lanthanum fluorosulfide [P-6m2, #187] by AM05 -> ΔE (vs. P4/nmm phase) 82.96 meV atom⁻¹
LuSeF [Cmcm, #63] by HSE (remark: doubtful: it includes the strain energy of another functional's geometry) -> ΔE (vs. P4/nmm phase) -62.36 meV atom⁻¹
VTaGe [P-62m, #189] by HSE (remark: doubtful: it includes the strain energy of another functional's geometry) -> ΔE (vs. P4/nmm phase) -46.87 meV atom⁻¹
Ag2Ti [Cmcm, #63] by OFR2 (remark: not the ground state; doubtful: it includes the strain energy of another functional's geometry) -> ΔE (vs. P4/nmm phase) 43.76 meV atom⁻¹
ZrBaN2 [I-42d, #122] by r2SCAN+rVV10 (remark: doubtful: it includes the strain energy of another functional's geometry) -> ΔE (vs. P4/nmm phase) 92.22 meV atom⁻¹
VTiGe [P-62m, #189] by WC (remark: doubtful: it includes the strain energy of another functional's geometry) -> ΔE (vs. P4/nmm phase) 105.0 meV atom⁻¹
IrB [P-6m2] by RPA@r2SCAN (remark: doubtful: it includes the strain energy of another functional's geometry) -> ΔE (vs. P4/nmm phase) 22.06 meV atom⁻¹
InBi [F-43m] by PBEsol+D3(BJ) (remark: doubtful) -> ΔE (vs. P4/nmm phase) 155.3 meV atom⁻¹